DFT results

Mg(BF4)2 (C2/m) was studied in DD-r2SCANH, where its theoretical bandgap equals 15.51 eV. CsLaO2 (P63/mmc) was studied in HSE06, where its theoretical bandgap equals 4.25 eV. Within PBE, trigonal lead tantalum oxide PbTa2O6 (P-31m) is found to have a theoretical bandgap of 2.81 eV. Within HSE06, Cs2PbCl6 (Fm-3m) is found to have a theoretical bandgap of 2.44 eV. Within GW (G0W0 from r2SCAN), quartz-type BPO4 (P3121) is found to have a theoretical bandgap of 11.04 eV. Within r2SCAN+rVV10, trigonal thulium silver telluride TmAgTe2 (P3m1) (remark: 4f levels left out) is found to have a theoretical bandgap of 1.36 eV. cubic Sc-Rh-Be compound ScRh2Be (Fm-3m) was studied in r2SCAN, where its theoretical bandgap equals 0.00 eV. Within HSE06, tetragonal Rb2TeO4 (I4/mmm) is found to have a theoretical bandgap of 2.91 eV. Within HSE06, Hf2SeS3 (P-3m1) is found to have a theoretical bandgap of 1.42 eV. hexagonal Ca-La-Co-Bi compound Ca3La3CoBi2 (P-62m) was studied in r2SCAN, where its theoretical bandgap equals 0.00 eV. Within r2SCAN, Cu2MnO4 (Fd-3m) is found to have a theoretical bandgap of 0.00 eV. Within HSE06, orthorhombic cesium thallium tantalum sulfide Cs2TlTaS4 (P21212) is found to have a theoretical bandgap of 3.37 eV.